Task: estimate the r2SCAN+rVV10 result for the reaction As-Se + HF → As-F + H-Se of one molecule with one As-Se bond in amorphous As2Se3 (at one 2.4 Å bond picked as typical, with the attacked As bonded to 3 Se, and the leaving Se to 2 As at an angle of 100° to the bond, in the product) (remark: a learned potential made the glass).
Answer: d(As–Se) between the attacked and leaving atoms 3.79 Å, distance between the attacked As and the F of the molecule 1.80 Å, F(molecule)–H(transferred) distance 4.29 Å and distance between the leaving Se and the transferred H 1.48 Å